mBEEF predicts that the (100) surface of Ag2AlBSe4 (space group I-4) (slab thickness = 14.4 Å) (remark: doubtful: it includes the strain energy of another functional's geometry) has a surface energy of 0.57 J/m². LDA predicts that the (10-10) surface of YAuO2 (space group P6_3/mmc) (slab thickness = 6.1 Å) (remark: doubtful: it includes the strain energy of another functional's geometry) has a surface energy of 0.95 J/m². r²SCAN predicts that the (11-20) surface of CaAlAsO (space group P6_3mc) (slab thickness = 3.9 Å) has a surface energy of 0.80 J/m². PBEsol+SOC gives the (001) surface of CoPd2 (space group Immm) (16.2 Å film) a surface energy of 2.09 J/m². PET-OMat-S (machine-learned potential) predicts that the (110) surface of FeCo4Al3 (space group P4/mmm) (slab thickness = 8.0 Å) has a surface energy of 2.15 J/m². GGA-PBEsol gives the (110) surface of WRu2Ga (space group P4/mmm) (slab thickness = 4.2 Å) a surface energy of 2.47 J/m². r2SCAN+D3(BJ)-ATM gives the (100) surface of BaRhGe3 (space group I4mm) (slab thickness = 4.5 Å) a surface energy of 0.95 J/m². r²SCAN gives the (100) surface of CsNaHgTe2 (space group I-4m2) (slab thickness = 4.8 Å) a surface energy of 0.20 J/m².